Calculated properties

Task: estimate the PBEsol result for the band of the bend of OH bonded to Al and Hf (mixed with the Al-C stretch of CH2 bonded to Al and C; the lower in wavenumber of 2 such; one mode per cell) at the reacting site after the step O-H* + AlEt3 → O-AlEt2* + C2H6 on HfO$_{2}$($\bar{1}$11) (monoclinic, hydroxylated, terminal OH 2.3/nm², bridging OH 2.3/nm²) (cell area 1.3 nm²) (remark: not checked against measurements; the product may have lower forms; rough, from few k-points).
Answer: infrared intensity (per cell, summed over both in-plane directions) 31 km/mol

Q: What does r2SCAN give for a vacancy of In next to interstitial H in InGaZnO4 (P2/m) (with its cations ordered, on the In site with 6 O neighbours at a mean 2.19 Å, net spin 1 μB at charge -1 and 0 μB at charge -2) (remark: such values missed their lab check)?
A: The effective phonon energy (charge -1, along the -1/-2 configuration coordinate) is 23 meV, the relaxation energy (charge -2, from the geometry of charge -1) is 0.55 eV, the Huang Rhys factor (charge -2, from the geometry of charge -1) is 13, the effective phonon energy (charge -2, along the -1/-2 configuration coordinate) is 32 meV and the emission width at 0 K (electron capture at charge -1) is 0.42 eV.